NbAl3 (I4/mmm) (D022 structure, in tension along [110], other stresses relaxed) was studied in r2SCAN meta-GGA, where its d(Nb–Al) of the most stretched bond at tensile strain ε = 12.5% equals 3.048 Å, its d(Nb–Al) of the most stretched bond at tensile strain ε = 15% equals 3.116 Å, its d(Nb–Al) of the most stretched bond at tensile strain ε = 17.5% equals 3.184 Å, its d(Nb–Al) of the most stretched bond at tensile strain ε = 20% equals 3.252 Å, its d(Nb–Al) of the most stretched bond at tensile strain ε = 22.5% equals 3.319 Å and its d(Nb–Al) of the most stretched bond at tensile strain ε = 25% equals 3.387 Å.